Computed values

Task: estimate the HSE result for silicon-site iron (FeSi) in β-Si3N4 (P63/m) (charge 0, spin 2, about Cs symmetry, nucleus: N with 2 Si at 1.70 to 1.71 Å and 1 Fe at 1.86 Å, 1.86 Å from the atom with the most spin, mean of 2 alike) (remark: the ground state is unsure).
Answer: isotropic part of the nitrogen-14 hyperfine tensor 5.87 MHz, ¹⁴N anisotropic hyperfine constant b (A∥ = a + 2b) 1.44 MHz, quadrupolar coupling constant C_Q for nitrogen-14 -0.84 MHz, nuclear quadrupole coupling asymmetry η 0.62, Voronoi atomic spin population ρ 0.140 electrons and s-orbital spin population in the atom's PAW sphere 0.009 electrons

Task: estimate the r2SCAN on HSE06 geometries result for nitrogen-site germanium (GeN) in wurtzite GaN (P63mc) (charge +2, spin 3/2, about C3v symmetry, nucleus: N with 4 Ga at 1.90 to 1.97 Å, 3.25 Å from the atom with the most spin, mean of 6 alike) (remark: in a test radical the isotropic part was over 25% off the all-electron value).
Answer: isotropic part of the nitrogen-14 hyperfine tensor 4.12 MHz and ¹⁴N anisotropic hyperfine constant b (A∥ = a + 2b) 1.61 MHz

Q: What does HSE give for a nitrogen interstitial (N_{i}) in wurtzite AlN (P63mc) (charge -2, spin 1/2, about Cs symmetry, nucleus: N with 4 Al at 1.75 to 1.97 Å, with the most spin) (remark: this charge is never the stable one)?
A: The isotropic part of the nitrogen-14 hyperfine tensor is 45.7 MHz, the ¹⁴N anisotropic hyperfine constant b (A∥ = a + 2b) is 23.7 MHz, the quadrupolar coupling constant C_Q for nitrogen-14 is 2.24 MHz, the nuclear quadrupole coupling asymmetry η is 0.23, the Voronoi atomic spin population ρ is 0.429 electrons and the s-orbital spin population in the atom's PAW sphere is 0.021 electrons.

Q: What does DD-PBE0 on HSE06 geometries give for nitrogen in an interstitial position (N_{i}) in bixbyite In2O3 (Ia-3) (charge 0, spin 1/2, about C1 symmetry, nucleus: N with 1 O at 1.34 Å and 3 In at 2.13 to 2.40 Å, part of the defect and with the most spin)?
A: The isotropic part of the nitrogen-14 hyperfine tensor is 17.5 MHz, the ¹⁴N anisotropic hyperfine constant b (A∥ = a + 2b) is 28.1 MHz, the quadrupolar coupling constant C_Q for nitrogen-14 is -5.60 MHz and the Voronoi atomic spin population ρ is 0.545 electrons.